TiLaLiO<sub>4</sub> (P4/nmm), (001) plane strained biaxially by -1.5%; PBE; energy relative to the unstrained structure: 2.581 meV atom⁻¹; average in-plane stress (tensile positive): -2.190 GPa
Ti<sub>2</sub>PbBaO<sub>6</sub> (Amm2), +1.6% [001] uniaxial strain, lateral dimensions fixed; PBEsol; energy relative to the unstrained structure: 1.399 meV atom⁻¹; uniaxial stress (tension positive): 2.595 GPa
δ-MoN (P63mc), -0.75% biaxial strain in the (0001) plane; PET-OMAD-S (machine-learned potential); energy relative to the unstrained structure: 1.813 meV atom⁻¹; average in-plane stress (tensile positive): -4.056 GPa
Al<sub>3</sub>GaO<sub>6</sub> (Pm), (001) plane strained biaxially by +1.6%; PET-OMAD-S (machine-learned potential); energy relative to the unstrained structure: 7.652 meV atom⁻¹; average in-plane stress (tensile positive): 7.835 GPa